SrMg₄ (space group I4/m, #87), (110)-oriented surface, 5.1 Å film by r2SCAN+SOC -> work function φ 3.69 eV
Ta₄WC₅ (space group C2/m, #12), (100)-oriented surface, 9.0 Å film by DFT-r2SCAN -> work function φ 4.22 eV
Ba₈CuGa₂ (space group C2/m, #12), K_{Ba} center (next to 1 Cu and 3 Ga), 6.25% K by DFT-HSE06 -> density of electronic states g(E) within roughly 0.4 eV on either side of the Fermi level 0.844 states/eV per atom
Ni₆AgIn₄Bi (space group Imm2, #44), Co_{Ni} center (site 1 of 2), 1 in 18 by DFT-r2SCAN -> density of electronic states g(E) within roughly 0.4 eV on either side of the Fermi level 0.544 states/eV per atom